Calculated properties

β-phase Si3N4 (0001) facet with areal densities [Si-H] = 6.0 nm⁻² and [NH] = 6.0 nm⁻², reaction N-H* + SiMe3(NMe2) → N-SiMe3* + HNMe2 (SiMe3(NMe2) = (dimethylamino)trimethylsilane), 1.50 nm² cell, gas at 10 Pa by transition-state theory on r2SCAN+rVV10 (remark: this method missed its lab check on sticking probabilities) => log10 of the net rate per site in s⁻¹, ignoring competing reactions (150 °C) -24.7, log10 of the net rate per site in s⁻¹, ignoring competing reactions (250 °C) -20.9, log10 of the net rate per site in s⁻¹, ignoring competing reactions (350 °C) -18.3, log10 of the net rate per site in s⁻¹, ignoring competing reactions (450 °C) -16.4